Calculated properties

* thermal ALD of WSi2 on Si-terminated tetragonal WSi2(112) from W((CH3)3CN)2(N(CH3)2)2, then SiH3Cl, doses: 10 Pa for 2 s then 100 Pa for 10 s, with 5 s purges: a mean-field microkinetic model on rev-vdW-DF2 (worse than guessing on published processes) (remark: this model missed its lab check; growth from the precursor alone may be false; the model has no sink for the precursor's carbon, so any that stays limits growth; saturation is unsure, as dense layers rebuild the surface; no growth of WSi2, with solid Si3N4 favoured; that may be false, as this functional puts deposition too far uphill; not yet steady) net growth per cycle of silicon at a deposition temperature of 300 °C 0.00 atoms/nm², net growth per cycle of tungsten at a deposition temperature of 300 °C 0.00 atoms/nm²
* thermal ALD of TaSi₂ on Si-terminated TaSi₂(101̄2) using TaI₅ and then SiH₃Cl, doses: 10 Pa for 2 s then 100 Pa for 10 s, with 5 s purges: a mean-field microkinetic model on rev-vdW-DF2 (worse than guessing on published processes) (remark: this model missed its lab check; growth from the precursor alone may be false; whether it grows is reversed if a metal atom can join or leave the film with one halogen; saturation is unsure, as dense layers rebuild the surface; no growth of TaSi2; that may be false, as this functional puts deposition too far uphill) net growth per cycle of silicon at a deposition temperature of 100 °C 0.00 atoms/nm², net growth per cycle of tantalum at a deposition temperature of 100 °C 0.00 atoms/nm²
* thermal ALD of TiSi2 on Si-terminated C49-TiSi2(021) (axes a < c < b) from Ti(N(CH3)2)4, then SiHCl3, then H2, doses: 10 Pa for 2 s then 100 Pa for 10 s then 100 Pa for 10 s, with 5 s purges: a mean-field microkinetic model on RPBE//rev-vdW-DF2 (worse than guessing on published processes) (remark: this model missed its lab check; the model has no sink for the precursor's carbon, so any that stays limits growth; no growth of TiSi2; that may be false, as this functional puts deposition too far uphill) net growth per cycle of silicon at a deposition temperature of 100 °C 0.00 atoms/nm², net growth per cycle of titanium at a deposition temperature of 100 °C 0.00 atoms/nm², net growth per cycle of silicon at a deposition temperature of 200 °C 0.00 atoms/nm², net growth per cycle of titanium at a deposition temperature of 200 °C 0.00 atoms/nm², net growth per cycle of silicon at a deposition temperature of 300 °C 0.00 atoms/nm², net growth per cycle of titanium at a deposition temperature of 300 °C 0.00 atoms/nm²